Calculations on La5InSe4 [I4/m] with r2SCAN+rVV10 yield a shear modulus G of 35 GPa and a Young modulus of 88 GPa.
With r²SCAN, we obtain for the (010) surface of MnIr2 [Cmcm] a vacuum work function of 4.96 eV.
With r2SCAN, against HSE06's band edges, we obtain for interstitial H in monoclinic Dy2O3 (remark: 4f levels left out) a donor level below the CBM of 2.27 eV, a depth ΔE of the deepest defect level from the closer of Ec and Ev of 2.27 eV, an EA − EV of 3.29 eV and a formation energy of H_i⁺ at the VBM relative to H2 gas of -1.56 eV.
With RPBE, we obtain for the Pr2Ni5B4(001) surface [C2/m] (without spin polarization) a vacuum work function of 2.55 eV.
With HSE, we obtain for Nd2Mo4O15 [P-1] (remark: 4f levels left out) a calculated energy gap of 3.98 eV.
With HSE, we obtain for CaSnGeO5 [P-1] a calculated energy gap of 4.53 eV.
With r2SCAN+U, we obtain for Ti2VO5 [Cmcm] a ρ of 4.05 g/cm³, an energy relative to competing phases of 31 meV atom⁻¹ and a D(EF) of 0.13 per eV per atom.
Calculations on K3Cu2Br6 [I4/mmm] with r²SCAN yield a shear modulus G of 9 GPa and a Young modulus of 23 GPa.